DFT results

According to MACE-MPA-0 (machine-learned potential), orthorhombic Sr2SnO3Se (space group Ama2, No. 40) has a lowest Γ-point phonon frequency excluding acoustic modes (imaginary reported as negative) of -49.68 cm⁻¹. At the rVV10 level, trigonal TaMo3S4Se4 (space group P3m1, No. 156) shows a lowest Γ-point phonon frequency excluding acoustic modes (imaginary reported as negative) of 15.71 cm⁻¹. At the HSE06 level, tetragonal MoPt2Ag (space group P4/mmm, No. 123) shows a lowest Γ-point phonon frequency excluding acoustic modes (imaginary reported as negative) of 89.43 cm⁻¹. At the PBEsol level, trigonal Al3NP2 (space group P3m1, No. 156) (-2% biaxial strain in the (0001) plane) shows a lowest Γ-point phonon frequency excluding acoustic modes (imaginary reported as negative) of 82.54 cm⁻¹. At the PBEsol level, trigonal CaLaPd2Sb2 (space group P-3m1, No. 164) (on the lattice of BaLaPd2Sb2) shows a lowest Γ-point phonon frequency excluding acoustic modes (imaginary reported as negative) of 21.62 cm⁻¹. According to r2SCAN, monoclinic SnSi3 (space group Cm, No. 8) has a lowest Γ-point phonon frequency excluding acoustic modes (imaginary reported as negative) of 61.51 cm⁻¹. According to rVV10, rhombohedral In3GaSe2S2 (space group R3m, No. 160) (at 6 GPa) has a lowest Γ-point phonon frequency excluding acoustic modes (imaginary reported as negative) of 35.89 cm⁻¹. According to r2SCAN, orthorhombic Y2O3 (space group Pbcn, No. 60) (at 5 GPa) has a lowest Γ-point phonon frequency excluding acoustic modes (imaginary reported as negative) of 97.39 cm⁻¹, an ε∞ (isotropic average) of 4.006 and a directionally averaged long-wavelength refractive index of 2.002. In the lab, Y2O3 (Ia-3) at ambient pressure shows an electronic permittivity of 3.7 (square of refractive index). In the lab, Y2O3 (bixbyite, Ia-3) at ambient pressure shows a refractive index of 1.91 (at 589 nm). According to r2SCAN, zincblende ZnO (-2.4% uniaxial strain along [110]) has a lowest Γ-point phonon frequency excluding acoustic modes (imaginary reported as negative) of 386.4 cm⁻¹. According to PET-OMat-S (machine-learned potential), NiAlH6 (space group R-3) has a lowest Γ-point phonon frequency excluding acoustic modes (imaginary reported as negative) of 172.7 cm⁻¹. At the MACE-MPA-0 (machine-learned potential) level, trigonal KGeO6I (space group P312, No. 149) shows a lowest Γ-point phonon frequency excluding acoustic modes (imaginary reported as negative) of 95.73 cm⁻¹. According to PET-MAD-S 1.6 (machine-learned potential), tetragonal HfWSn (space group I4/mmm, No. 139) has a lowest Γ-point phonon frequency excluding acoustic modes (imaginary reported as negative) of -31.90 cm⁻¹. According to r2SCAN, NiAs-type TiS (-2.4% biaxial strain in the (10-10) plane, other dimensions held) has a lowest Γ-point phonon frequency excluding acoustic modes (imaginary reported as negative) of 264.4 cm⁻¹. At the r2SCAN level, rhombohedral In5N4P (space group R3m, No. 160) (-2.25% uniaxial strain along [0001]) shows a lowest Γ-point phonon frequency excluding acoustic modes (imaginary reported as negative) of 37.75 cm⁻¹. According to PBEsol, MnP-type PdSi (-1.2% biaxial strain in the (100) plane) has a lowest Γ-point phonon frequency excluding acoustic modes (imaginary reported as negative) of 95.98 cm⁻¹. At the PBEsol level, KTlS3 (space group Cmc21) shows a lowest Γ-point phonon frequency excluding acoustic modes (imaginary reported as negative) of 19.23 cm⁻¹.